compound  case  theory  remark  average a-axis dynamical effective charge of scandium [e]  bb component of the Born effective charge tensor averaged over Sc sites [e]  ⟨Z*cc⟩ of Sc [e]  average a-axis dynamical effective charge of oxygen [e]  bb component of the Born effective charge tensor averaged over O sites [e]  ⟨Z*cc⟩ of O [e]
anatase cell of 16 TiO₂ units with 1 Sc and 1 Sb occupying Ti positions  zero-stress geometry in Pm, lowest-energy atomic arrangement found, directions of the perfect anatase cell, taking a ≤ b  PBEsol on r2SCAN+rVV10 geometries  not checked against measurements  4.65  4.32  4.08  -3.10  -3.08  -2.73